Calculated properties

DFT-PBE gives a Ti$_5$CN$_4$(010) slab in Immm (6.4 Å film) a mean nearest-neighbour distance of 2.067 angstrom, a geometric slab thickness excluding atomic radii of 4.395 angstrom and a smallest interatomic separation of 1.990 angstrom.
MACE-MPA-0 (machine-learned potential) predicts that a CuPt-ordered In$_{0.5}$Ga$_{0.5}$P(11$\bar{2}$0) slab in R3m (4.0 Å film) has a specific surface energy of 0.5 J/m².